Computed values

ordered KI0.5Br0.5 (space group P4/mmm) was studied in revPBE, where its harmonic mean of the directional hole effective masses equals 1.178 m_0.
Within vdW-DF-cx, Na2Zn2CSe (space group P4mm) (+2.4% uniaxial strain along [001], other dimensions held) is found to have a harmonic mean of the directional hole effective masses of 0.783 m_0.
SiP2O7 (space group P63/m) (+2% biaxial strain in the (0001) plane, other dimensions held) was studied in DFT (LDA) (remark: doubtful), where its harmonic mean of the directional hole effective masses equals 1.753 m_0.
Within PBE+D3(BJ), LiInS2 (space group Pmmm) (remark: doubtful: the gap is so narrow that the bands may be inverted) is found to have a harmonic mean of the directional hole effective masses of 0.523 m_0.
Within DFT-PBE, ScGaInAlO6 (space group Cm) (under uniaxial strain of -0.8% in the [010] direction) (remark: doubtful) is found to have a harmonic mean of the directional hole effective masses of 4.998 m_0.
Within DFT (LDA), MgZnSe2 (space group P3m1) is found to have a harmonic mean of the directional hole effective masses of 0.305 m_0.
Within DFT-PBEsol, ordered Sn0.5Ge0.25Si0.25O2 (space group Pm) ((001) in-plane biaxial strain of +1.5%) is found to have a harmonic mean of the directional hole effective masses of 1.502 m_0, an E_strained − E_unstrained of 4.200 meV/atom and a mean in-plane normal stress in the tension-positive convention of 4.533 GPa.
Within DFT-PBE, Ba2SrTi3O9 (space group Cmmm) (under uniaxial strain of -1.2% in the [010] direction) (remark: doubtful) is found to have a harmonic mean of the directional hole effective masses of 1.162 m_0.
Cs3Cl2Br (space group Immm) (under uniaxial strain of -2.4% in the [100] direction) was studied in DFT-PBEsol (remark: doubtful), where its harmonic mean of the directional hole effective masses equals 1.572 m_0.
Within revPBE, zinc-blende GaP (space group F-43m) (+2% biaxial strain in the (110) plane, other dimensions held) is found to have a harmonic mean of the directional hole effective masses of 0.210 m_0. Measurements on unstrained GaP (zincblende, F-43m) find a hole mass of 0.5 m_e (300 K).
Within DFT-r2SCAN, ordered Sn0.5Ge0.25Si0.25 (space group P-4m2) (remark: doubtful: the gap is so narrow that the bands may be inverted) is found to have a harmonic mean of the directional hole effective masses of 0.042 m_0.
ordered Ba0.5Sr0.5TiO3 (space group Pmm2) (at 3 GPa) was studied in DFT-PBE (remark: doubtful), where its harmonic mean of the directional hole effective masses equals 1.173 m_0.